Computed values

When Bi3NaO4Br2(110) surface (Amm2) (3.9 Å film) is calculated with HISS, the ionization potential is 6.73 eV.